Calculated properties

According to transition-state theory on optB88-vdW//r2SCAN+rVV10, the reaction MoCl5 → MoCl4* + Cl* at a full inhibitor layer of (dimethylamino)trimethylsilane (bound by SiMe3(NMe2) → SiC3H9* + C2H6N*; 1.2 per nm²), less one molecule per cell, on W(110) surface covered by half a monolayer of oxygen on triply coordinated sites in a (2×1) pattern (at a gas pressure of 10 Pa, in a 1.70 nm² simulation cell) (remark: not checked against measurements; from a constrained structure, not a true saddle; with estimated vibrations) has a log10(k/s⁻¹) from the adsorbed state at 400 °C of 8.8.

At the transition-state theory on rev-vdW-DF2//r2SCAN+rVV10 level, the reaction [C6H5O]* + Hf(NMe2)4 → NMe2* + [C6H5O]Hf(NMe2)3* (Hf(NMe2)4 = tetrakis(dimethylamido)hafnium) at a full inhibitor layer of phenol (bound by phenol → C6H5O* + ½ H2; 2.5 per nm²) on clean (0001) facet of Ru (at a gas pressure of 10 Pa, in a 1.57 nm² simulation cell) (remark: not checked against measurements; an unconfirmed saddle; with estimated vibrations) shows a log10(k/s⁻¹) from the adsorbed state at 250 °C of -5.7.

At the transition-state theory on ωB97M-V//r2SCAN+rVV10 level, the reaction N-H* + Ru(tmm)(CO)3 → N-Ru(CO)3(tmm·H)* (Ru(tmm)(CO)3 = tricarbonyl(trimethylenemethane)ruthenium) on β-Si₃N₄(0001) with 6.0 Si-H/nm² and 6.0 NH/nm² (at a gas pressure of 10 Pa, in a 1.50 nm² simulation cell) (remark: r2SCAN+rVV10 missed its lab check on sticking probabilities; with estimated vibrations) shows a log10(k/s⁻¹) from the adsorbed state at 250 °C of -16.8.

According to transition-state theory on rev-vdW-DF2//r2SCAN+rVV10, the reaction Si2Cl6 → SiCl3* + SiCl3* at a full inhibitor layer of butanethiol (bound by BuSH → C4H9S* + ½ H2; 5.6 per nm²) on bare TiN(100) slab (at a gas pressure of 10 Pa, in a 1.78 nm² simulation cell) (remark: not checked against measurements; from a constrained structure, not a true saddle; the inhibitors move aside, over an unknown barrier; the reference layer relaxed to a lower form; with estimated vibrations) has a log10(k/s⁻¹) from the adsorbed state at 400 °C of -34.9.

According to transition-state theory on HSE06-D3(BJ)//r2SCAN+rVV10, the reaction O-H* + MoO2Cl2 → O-MoO2Cl* + HCl at a full inhibitor layer of octylphosphonic acid (bound by OctPO3H2 + OH* → PC8H18O3* + H2O; 4.1 per nm²), less one molecule per cell, on amorphous SiO₂ film surface with an areal OH density of 4.1/nm² (at a gas pressure of 10 Pa, in a 1.45 nm² simulation cell) (remark: not checked against measurements; from a constrained structure, not a true saddle; one patch of a glass that a learned potential made; the reference layer relaxed to a lower form; the slab has a lower form; the top may be a constrained point on the way into the layer; with estimated vibrations) has a log10(k/s⁻¹) from the adsorbed state at 400 °C of 10.6, a log10(k_−1/s⁻¹) for the reverse step at 400 °C of 11.2 and a log10 of the reaction probability at 400 °C of -3.4.

At the transition-state theory on optB88-vdW//r2SCAN+rVV10 level, the reaction O-H* + HfCl4 → O-HfCl3* + HCl at a full inhibitor layer of butyltrihydroxysilane (bound by Si(nBu)(OH)3 + OH* → SiC4H11O3* + H2O; 4.2 per nm²) on amorphous HfO₂ film surface with an areal OH density of 6.7/nm² (at a gas pressure of 10 Pa, in a 1.19 nm² simulation cell) (remark: not checked against measurements; an unconfirmed saddle; one patch of a glass that a learned potential made; other bonds change too; the reference layer relaxed to a lower form; with estimated vibrations) shows a log10(k/s⁻¹) from the adsorbed state at 250 °C of 0.0.

At the transition-state theory on optB88-vdW//r2SCAN+rVV10 level, the reaction [C12H28NSi]* + HfCl4 → Cl* + [C12H28NSi]HfCl3* at a full inhibitor layer of (dimethylamino)dimethyl(octyl)silane (bound by SiMe2(nOct)(NMe2) → SiC12H28N* + ½ H2; 1.3 per nm²) on bare Cu(111) (1.48 nm² cell, gas at 10 Pa) (remark: not checked against measurements; with estimated vibrations) shows a log10(k/s⁻¹) from the adsorbed state at 250 °C of 2.0.

At the transition-state theory on ωB97M-V//r2SCAN+rVV10 level, the reaction N-H* + Ru(PhEt)(Et-chd) → N-Ru(PhEt)(Et-chd·H)* (Ru(PhEt)(Et-chd) = (1-ethyl-1,4-cyclohexadiene)(ethylbenzene)ruthenium) on amorphous Si₂N₂O slab bearing NH₂ (1.7 nm⁻²), OH (3.4 nm⁻²) and NH (3.4 nm⁻²) (at a gas pressure of 10 Pa, in a 1.18 nm² simulation cell) (remark: r2SCAN+rVV10 missed its lab check on sticking probabilities; a lower path may exist; its edge-sharing tetrahedra may be unusually reactive; one patch of a glass that a learned potential made; the slab has a lower form; with estimated vibrations) shows a log10(k/s⁻¹) from the adsorbed state at 250 °C of -5.3.